Computed values

According to DFT-PBEsol, pseudomorphic Au on Pd(110) (remark: the same calculation in r2SCAN+rVV10 missed its lab check on wetting) has a differential formation energy per atom of monolayer 1, unstrained bulk metal reference (wetting if negative) of -0.49 eV, a layer 2 addition energy per atom, relative to the equilibrium bulk metal of -0.06 eV, a layer 3 addition energy per atom, relative to the equilibrium bulk metal of -0.03 eV, a change in surface energy on adding the first monolayer, relative to the bulk metal of -0.74 J m⁻², a binding energy per atom of the first monolayer relative to free atoms (positive = bound) of 4.22 eV and a ΔE_bury per atom (first ML beneath one substrate layer) of 0.27 eV.

At the LAK on r²SCAN geometries level, an In atom (bonded to 5 O; 3.03 Å from the defect) at an O vacancy (charge +2; the missing O was bonded to 2 In, 1 Ga and 1 Zn; nearest metals Ga at 2.1 Å, In at 2.4 Å, In at 2.5 Å, Zn at 2.7 Å and In at 3.0 Å) in amorphous In-Ga-Zn oxide (In:Ga:Zn = 4:2:3) (remark: such values missed their lab check, which had only other elements; a learned potential made the glass) shows a quadrupole coupling constant C_Q of ¹¹⁵In of -286 MHz.

At the LAK on r²SCAN geometries level, an O atom (neighbours Ga at 1.84 Å (which has 3 O), Zn at 2.03 Å (4 O), Zn at 2.11 Å (4 O), In at 2.32 Å (5 O); 2.86 Å from the defect) at an O vacancy (charge +1; the missing O was bonded to 2 In, 1 Ga and 1 Zn; nearest metals Ga at 2.1 Å, In at 2.2 Å, In at 2.5 Å, Zn at 2.5 Å and In at 3.5 Å) in amorphous phase of In-Ga-Zn-O with 5:1:3 cation stoichiometry (remark: a learned potential made the glass; the structure isn't a minimum in HSE06; it may ionize in a larger cell; this form is never the stable one in HSE06) shows a s-like net spin within the atom's PAW radius of 0.007 electrons and a l = 1 projected spin population in the atom's PAW augmentation sphere of 0.053 electrons.

According to DFT (LDA), La,Ta-codoped polar orthorhombic HfO2 (Pca2₁) with 6.25% La and 6.25% Ta on the cation sites ((001)-oriented film, ε = +2% (biaxial), one Hf28La2Ta2O64 special quasirandom structure, monodomain, x1 along the long cell axis, x3 along P referenced to fluorite) (remark: not checked against measurements) has a piezoelectric tensor component e33 of -2.20 C/m2, a piezoelectric tensor component e31 of -2.61 C/m2, a piezoelectric tensor component e32 of -1.71 C/m2, a piezoelectric tensor component e15 of -0.48 C/m2 and a piezoelectric tensor component e24 of 0.53 C/m2.